First-principles data

compound; space group; case; functional; remark; result
vanadium oxydifluoride; Imm2; isolated sheet, 3-layer-thick film; LDA+U; -; valence band maximum below the vacuum level 7.86 eV
La3AlO; Pm-3m; V_{Al}^{×} defect, 40-atom supercell, elemental reference states; r2SCAN+SOC; -; energy of formation 2.91 eV
NpPd2Ge2; I4/mmm; -; LDA; -; "near-Fermi-level density of states (DOS, window half-width ≈ 0.2 eV) 2.254 states/eV per atom; spin polarization ratio near the Fermi energy 67.13 %; highest spin magnetic moment among all atomic sites 3.521 Bohr magnetons"
Y5Hf3As8; R-3m; Ge_{As} defect (next to 3 Hf and 3 Y), sublattice concentration 1/16; r²SCAN; -; "a 7.969 angstrom; unit cell dimension c 19.64 angstrom; ⟨d⟩ from the doped site to its 6 NNs 2.802 angstrom; relative change in mean atomic volume 0.207 %"
indium bismuthide (101); P4/nmm; 10.4 Å thick layer; HSE06; doubtful: it includes the strain energy of another functional's geometry; surface formation energy 0.32 J m⁻²
Na2AgSbBr6; R3; neutral Br vacancy (site 1 of 2), 40-atom cell; r²SCAN; -; "mean radial displacement of the defect's first coordination shell (positive outward) 0.129 angstrom; largest displacement magnitude among host-lattice atoms 0.519 angstrom"
Pd9NiSn2; P4/mmm; Pb_{Sn} defect, sublattice concentration 1/4; rev-vdW-DF2; doubtful; highest spin magnetic moment among all atomic sites 0.099 Bohr magnetons
bismuth phosphate (100); Cmcm; 7.0 Å thick layer; HSE06; -; valence band maximum below the vacuum level 7.07 eV